DFT results

Calculations on tetragonal LaYN2 (space group P4/mmm, #123) with MS-B86bl yield an alloy formation enthalpy from the Fm-3m parent compounds LaN and YN of 82.01 meV/atom.
With HSE12s, we obtain for neutral H_i in tetragonal Zr4GeSi (space group P4/mcc, #124) (24-atom simulation cell) a density of states N(E) averaged over approximately E_F ± 0.4 eV of 0.369 states/eV per atom.
Calculations on tetragonal FePt2Zn (space group P4/mmm, #123) with SevenNet-0 (machine-learned potential) yield an elastic constant C11 of 161.2 GPa, an elastic constant C12 of 163.2 GPa, an elastic constant C13 of 149.3 GPa, an elastic constant C33 of 223.5 GPa and an elastic constant C44 of 44.86 GPa.
With PET-OMat-S (machine-learned potential), we obtain for trigonal Mn9Si2Ge (space group P-3m1, #164) an E_f of -0.25 eV per atom.
Calculations on Se substituting for C (4-fold site) in Al8C3N4 (space group R-3m) (1 in 12) with PET-OMat-S (machine-learned potential) yield a substitutional energy of 0.41 eV.
With mTASK, we obtain for monoclinic PdNb2Te6 (space group C2/m, #12) a calculated band gap of 0.00 eV.
With r2SCAN meta-GGA, we obtain for tetragonal NbNi2Al5 (space group I4/mmm, #139) an E_f of -0.56 eV per atom.
With LAK, we obtain for neutral V_S (3-fold site) in hexagonal La4MnOS6 (space group P63mc, #186) (24-atom simulation cell) (remark: not the ground state) a total spin magnetic moment of the cell of 10 μ_B and a maximum spin magnetic moment on a single atom of 4.377 μ_B.
Calculations on fluorite NpO2 with TASK yield a maximum spin magnetic moment on a single atom of 3.196 μ_B.
Calculations on triclinic Mn7VB8 (space group P-1, #2) (middle one of the dopant pairs) with PET-OMat-S (machine-learned potential) yield a pair interaction energy (negative = attractive) of 0.082 eV.
Calculations on a 2D form of trigonal PtSSe (space group P-3m1, #164) (3-layer-thick film) with DFT-LDA (remark: doubtful) yield an EA of 4.70 eV.
With DFT (PBEsol), we obtain for tetragonal SrAg2GeSi (space group I4mm, #107) a density of states N(E) averaged over approximately E_F ± 0.4 eV of 0.311 states/eV per atom.